Simulation summary

With r2SCAN with HSE06's shift, we obtain for a-Hf0.5Al0.37Ta0.13Ox (remark: a learned potential made the glass) a computed Tauc gap energy ET of 5.13 eV and a n at 633 nm of 1.993.
Calculations on amorphous Si23Ge19Se58 with r2SCAN with HSE06's shift (remark: a learned potential made the glass; this method failed a lab check: Tauc gap, between like materials) yield a computed Tauc gap energy ET of 1.60 eV.
With r2SCAN with HSE06's shift, we obtain for amorphous Ti23Ta22Te55 oxide (remark: a learned potential made the glass) a computed Tauc gap energy ET of 3.62 eV and a n at 633 nm of 2.204.
With r2SCAN with HSE06's shift, we obtain for amorphous Ti85Ba15 oxide (remark: a learned potential made the glass) a computed Tauc gap energy ET of 4.17 eV and a n at 633 nm of 2.250.
With r2SCAN with HSE06's shift, we obtain for amorphous Zn52Sn33W15 oxide (remark: a learned potential made the glass) a computed Tauc gap energy ET of 3.30 eV and a n at 633 nm of 2.051.
With r2SCAN with HSE06's shift, we obtain for a-Ga–Ge–Sb–Se (12 at.% Ga, 22 at.% Ge, 12 at.% Sb and 54 at.% Se) (remark: a learned potential made the glass; this method failed a lab check: Tauc gap, between like materials) a computed Tauc gap energy ET of 1.10 eV.
With r2SCAN with HSE06's shift, we obtain for a-Al0.41Hf0.22Zr0.21Si0.16Ox (remark: a learned potential made the glass) a computed Tauc gap energy ET of 5.42 eV and a n at 633 nm of 1.870.
Calculations on amorphous Ta61Nb33W6 oxide with r2SCAN with HSE06's shift (remark: a learned potential made the glass) yield a computed Tauc gap energy ET of 4.21 eV and a n at 633 nm of 2.095.
Calculations on a-Nb0.47Hf0.45Al0.08Ox with r2SCAN with HSE06's shift (remark: a learned potential made the glass) yield a computed Tauc gap energy ET of 4.21 eV and a n at 633 nm of 2.153.
Calculations on amorphous Ge29Se71 with r2SCAN with HSE06's shift (remark: a learned potential made the glass; this method failed a lab check: Tauc gap, between like materials) yield a computed Tauc gap energy ET of 1.69 eV.
With r2SCAN with HSE06's shift, we obtain for amorphous Si86Al14 oxynitride with 45% N (remark: a learned potential made the glass) a computed Tauc gap energy ET of 5.29 eV and a n at 633 nm of 1.727.
With r2SCAN with HSE06's shift, we obtain for amorphous Ca40Si40Al20 oxide (remark: a learned potential made the glass) a computed Tauc gap energy ET of 6.24 eV and a n at 633 nm of 1.630.